Simulation summary

formula, system, theory, remark, isotropic ⁷³Ge hyperfine coupling a [MHz], axial ⁷³Ge hyperfine coupling b (A∥ = a + 2b) [MHz]
zinc-blende SiGe, "Si vacancy (V_Si), an ordered alloy, charge -1, spin 3/2, about Td symmetry, nucleus: Ge with 3 Si at 2.42 Å, with the most spin, mean of 4 alike", r2SCAN on HSE06 geometries, the isotropic part lacks core polarization, -70.5, -5.05
germanium (Ge), "divacancy (V2) (V_Ge–V_Ge), at the measured lattice, charge -1, spin 1/2, about Cs symmetry, nucleus: Ge with 3 Ge at 2.47 to 2.54 Å, 4.49 Å from the atom with the most spin, mean of 2 alike", hybrid DFT (HSE06), this charge is never the stable one; may be spin-contaminated; the isotropic part lacks core polarization, -23.2, -1.00
tetragonal germanium oxide, "N-for-O substitution (N_O), charge +2, spin 1/2, about C1 symmetry, nucleus: Ge with 5 O at 1.76 to 2.18 Å and 1 N at 1.86 Å, 1.86 Å from the atom with the most spin", DD-PBE0 on HSE06 geometries, this charge is never the stable one; the isotropic part lacks core polarization, 15.1, 0.15